Calculated properties

## Y₂RuNiZn [Imm2], -1% biaxial strain in the (001) plane
HSE results
DOS within ~0.2 eV of E_F: 0.451 states/eV per atom
E_strained − E_unstrained: 2.137 meV atom⁻¹
mean biaxial stress (tension positive): -1.760 GPa

## InAl₄P₄As [R3m]
vdW-DF-C09 results
remark: doubtful: it includes the strain energy of another functional's geometry
enthalpy of formation: -0.47 eV/atom